Task: estimate the r2SCAN+U result for 12R-Cs2NaFeF6 (remark: the magnetic order is undecided).
Answer: magnetic moment per atom 0.00 μ_B/atom

Q: What does r2SCAN+U give for lithium nickel fluorosulfate in P-1?
A: The enthalpy of formation is -1.94 eV/atom.